Computed values

We ran GFN1-xTB (tight binding) on PbSi5C6 (P3m1, trigonal) and found that its C13 is 77.83 GPa, its C33 is 400.8 GPa and its C44 is 96.30 GPa.
When YSc2InN4 (I-4m2) is calculated with PBEsol, the C13 is 113.3 GPa, the C33 is 343.8 GPa, the C44 is 134.2 GPa, the ν_VRH is 0.227, the aggregate compressional wave velocity VP is 7.787 km/s and the transverse sound velocity vt of the polycrystalline aggregate is 4.630 km/s.
We ran LDA on KGaF4 (I-4m2, tetragonal) and found that its C13 is 24.99 GPa, its C33 is 49.93 GPa and its C44 is 21.16 GPa.
We ran PW91 on Ti2Pt2GeSi (P-4m2) and found that its C13 is 142.3 GPa, its C33 is 223.1 GPa, its C44 is 84.45 GPa, its ν_VRH is 0.335, its aggregate compressional wave velocity VP is 5.219 km/s and its transverse sound velocity vt of the polycrystalline aggregate is 2.599 km/s.
We ran r2SCAN+rVV10 on CdH2O2 (P-3m1, trigonal) and found that its C13 is 31.28 GPa, its C33 is 67.61 GPa, its C44 is 22.67 GPa and its ν_VRH is 0.298.
We ran PBEsol on Al2AgCu (P-6m2, hexagonal) and found that its C13 is 71.72 GPa, its C33 is 228.2 GPa, its C44 is 38.09 GPa, its intraband plasma frequency ωp (isotropic average) is 6.931 eV, its Drude plasma frequency for light polarized in the basal plane is 7.039 eV and its c-axis Drude plasma frequency is 6.712 eV.
We ran revPBE+D3(BJ) on Cd2ZnSeTe2 (P3m1, trigonal) and found that its C13 is 36.64 GPa, its C33 is 78.09 GPa, its C44 is 8.76 GPa, its ν_VRH is 0.388, its aggregate compressional wave velocity VP is 3.357 km/s and its transverse sound velocity vt of the polycrystalline aggregate is 1.435 km/s.
We ran PBE on ZrSi5N8 (R-3m, rhombohedral) and found that its C13 is 105.1 GPa, its C33 is 440.5 GPa and its C44 is 167.7 GPa.